Formula & Symmetry & Method & Result & experiment \\
\hline
triclinic gadolinium copper oxide Gd3CuO6 & P-1, #2 & HSE06 hybrid DFT & calculated min. direct gap 2.50 eV & - \\
CaFe2O4-type strontium indate & - & HSE06 hybrid DFT & calculated min. direct gap 3.52 eV & band gap 3.6 eV (tunnel structure) \\
alpha-cesium lead bromide & - & HSE06 hybrid DFT & calculated min. direct gap 2.26 eV & - \\
tetragonal silver thioarsenate (Ag3AsS4) & I-42m, #121 & HSE06 hybrid DFT & calculated min. direct gap 1.63 eV; calculated fundamental gap including spin–orbit effects 1.57 eV; ρ_calc 4.73 g cm⁻³; E_hull (compound itself excluded from the hull) 11 meV atom⁻¹ & - \\
half-Heusler LiMgP & - & HSE06 hybrid DFT & calculated min. direct gap 3.29 eV & - \\
Ca4SbAsO & I4mm & HSE06 hybrid DFT & calculated min. direct gap 2.02 eV & - \\
trigonal Ba3Si6O12N2 & P-3, #147 & HSE06 hybrid DFT & calculated min. direct gap 6.61 eV & - \\
orthorhombic Rb3AuPb4 intermetallic & Pmmn, #59 & HSE06 hybrid DFT & calculated min. direct gap 0.86 eV; calculated fundamental gap including spin–orbit effects 0.72 eV & - \\